| crystal | symmetry | case | theory | remark | result |
|---|---|---|---|---|---|
| Ta4Au intermetallic | Fmmm | - | DFT (r2SCAN) | - | mean density of states in a window of roughly ±0.2 eV centred on EF 0.897 states/eV per atom |
| WRu8 | I4/mmm | +4.5% shear strain between [001] and [110] | HSE12s | - | mean density of states in a window of roughly ±0.2 eV centred on EF 0.894 states/eV per atom |
| V7Rh intermetallic | I4/mmm | (001) plane strained biaxially by -3%, remaining dimensions unchanged | DFT (LDA) | doubtful: the average over energy may be far from the value at the Fermi level itself, and can even change the other way | mean density of states in a window of roughly ±0.2 eV centred on EF 0.800 states/eV per atom |
| Nb8Fe intermetallic | Fmmm | at a pressure of 4 GPa | MS0 | - | mean density of states in a window of roughly ±0.2 eV centred on EF 0.939 states/eV per atom |
| AgCd6Sn intermetallic | P4/mmm | - | DFT (PBEsol) | doubtful | mean density of states in a window of roughly ±0.2 eV centred on EF 0.322 states/eV per atom |
| scandium silicide ScSi2 | I4/mmm | - | hybrid DFT (HSE06) | - | mean density of states in a window of roughly ±0.2 eV centred on EF 0.654 states/eV per atom; Fermi velocity averaged over the Fermi surface 6.637 10⁵ m/s |
| orthorhombic P2W | - | [100], [001] shear strain component = +2.4% | vdW-DF-cx | - | mean density of states in a window of roughly ±0.2 eV centred on EF 0.178 states/eV per atom |
| yttrium bismuth oxide Y2BiO2 | I4/mmm | +3.6% uniaxial strain parallel to [100] | hybrid DFT (HSE06) | - | mean density of states in a window of roughly ±0.2 eV centred on EF 0.113 states/eV per atom |
| LaLu2Ni4Zn2 intermetallic | C2/m | - | DFT (PBEsol) | - | mean density of states in a window of roughly ±0.2 eV centred on EF 0.649 states/eV per atom |
| Co2PtNi2Al5 intermetallic | Amm2 | - | vdW-DF-cx | - | mean density of states in a window of roughly ±0.2 eV centred on EF 0.529 states/eV per atom; spin polarization ratio near the Fermi energy 0.89 %; maximum site-projected spin moment 0.164 Bohr magnetons |
| Ti5Cu4Pt | P4/mmm | - | r²SCAN+rVV10 | - | mean density of states in a window of roughly ±0.2 eV centred on EF 0.708 states/eV per atom; spin polarization ratio near the Fermi energy 0.65 %; maximum site-projected spin moment 0.702 Bohr magnetons |
| C3Hf4O | R-3m | - | BEEF-vdW | - | mean density of states in a window of roughly ±0.2 eV centred on EF 0.287 states/eV per atom |
| Ir2MgNiZn2Zr3 | Amm2 | - | DFT (PBEsol) | - | mean density of states in a window of roughly ±0.2 eV centred on EF 0.682 states/eV per atom; polycrystalline shear modulus in the Voigt-Reuss-Hill approximation 49.04 GPa; Hill-averaged Young's modulus 132.2 GPa; Hill-averaged Poisson ratio 0.348; polycrystalline longitudinal sound velocity 4.669 km s⁻¹; transverse acoustic velocity vT in polycrystalline form 2.255 km s⁻¹ |
| Mn2AgAl3 intermetallic | P4/mmm | -1.5% uniaxial strain parallel to [001] | DFT (PBEsol) | - | mean density of states in a window of roughly ±0.2 eV centred on EF 0.541 states/eV per atom; spin polarization ratio near the Fermi energy -32.89 %; maximum site-projected spin moment 2.035 Bohr magnetons; magnetocrystalline anisotropy energy (positive for an easy axis) 0.094 meV atom⁻¹; K_MCA (> 0 for an easy axis) 1.102 MJ/m³; orbital magnetic moment μL of the most magnetic species 0.030 Bohr magnetons |
| Mg2Hf2Nb intermetallic | I4/mmm | - | SCAN | - | mean density of states in a window of roughly ±0.2 eV centred on EF 0.687 states/eV per atom |
| W3Pb intermetallic | Pm-3n | at the lattice parameters of W3Ge | DFT (PBEsol) | - | mean density of states in a window of roughly ±0.2 eV centred on EF 0.513 states/eV per atom; polycrystalline shear modulus in the Voigt-Reuss-Hill approximation 144.5 GPa; Hill-averaged Young's modulus 387.4 GPa; C11 698.3 GPa; C12 258.5 GPa; C44 108.4 GPa |
| CrAl intermetallic | P4/nmm | - | SCAN+rVV10 | - | mean density of states in a window of roughly ±0.2 eV centred on EF 0.402 states/eV per atom; Fermi velocity averaged over the Fermi surface 4.241 10⁵ m/s |
| V3Mo2 intermetallic | R-3m | +1.5% uniaxial strain parallel to [11-20] | DFT (PBEsol) | - | mean density of states in a window of roughly ±0.2 eV centred on EF 0.914 states/eV per atom; E(ε) − E(0) 1.601 meV atom⁻¹; uniaxial stress (+ tensile, − compressive) 2.077 GPa |
| WRuCu intermetallic | I4mm | +2% (110) biaxial strain | r²SCAN+rVV10 | - | mean density of states in a window of roughly ±0.2 eV centred on EF 0.908 states/eV per atom; Fermi velocity averaged over the Fermi surface 2.165 10⁵ m/s |
| D019 V3Sn | P63/mmc | -1.5% biaxial strain in the (0001) plane | DFT (r2SCAN) | - | mean density of states in a window of roughly ±0.2 eV centred on EF 1.212 states/eV per atom; E(ε) − E(0) 6.453 meV atom⁻¹; mean in-plane stress (negative in compression) -4.428 GPa |
| V2AlC MAX phase | P63/mmc | - | r²SCAN+rVV10 | doubtful: the average over energy may be far from the value at the Fermi level itself, and can even change the other way | mean density of states in a window of roughly ±0.2 eV centred on EF 0.532 states/eV per atom |
| Co3Ni2 intermetallic | P4/mmm | +2.25% (110) biaxial strain | hybrid DFT (HSE06) | doubtful: the run may have ended in a false, metastable or unconverged electronic or spin state | mean density of states in a window of roughly ±0.2 eV centred on EF 0.425 states/eV per atom; spin polarization ratio near the Fermi energy -51.22 %; maximum site-projected spin moment 2.141 Bohr magnetons |
| La4RuAg2 intermetallic | C2/m | at a pressure of 6 GPa | DFT (r2SCAN) | - | mean density of states in a window of roughly ±0.2 eV centred on EF 0.740 states/eV per atom |
| AuPbBi | P3m1 | +2% biaxial strain in the (0001) plane | WC | - | mean density of states in a window of roughly ±0.2 eV centred on EF 0.400 states/eV per atom; Fermi velocity averaged over the Fermi surface 7.780 10⁵ m/s |